First-principles data

Cr2B [Fddd], (010) surface, 5.5 Å film by PET-OMat-S (machine-learned potential) => surface energy 3.56 J/m²
AlB2-type CrB2, (10-11) slab, 9.6 Å film by PBEsol => surface energy 1.42 J/m²
PdRbCsSe2 [#44], (010) slab, 11.4 Å film by r2SCAN => surface energy 0.45 J/m²
In2Mg6N [#225], (111) slab, 10.2 Å film by PET-MAD-S 1.6 (machine-learned potential) => surface energy 0.64 J/m²